DFT results

InGaZnO₄ in a low-density amorphous state at 5.24 g/cm³, In atom (bonded to 5 O; 3.54 Å from the defect) at interstitial H (charge -1; as H on metal; nearest metals Ga at 1.6 Å, In at 2.7 Å, Ga at 2.7 Å, Ga at 2.9 Å and Zn at 2.9 Å) by r2SCAN (remark: not checked against measurements; a learned potential made the glass; usually not the lowest form at this charge; without the cell's charged background, about 0.2 eV higher per unit of positive charge; with the core hole its sign may differ) → initial-state In 1s binding-energy shift (relative to its element's mean in the defect-free film) -0.45 eV, initial-state In 1s binding-energy shift (relative to the same atom without the defect) -0.06 eV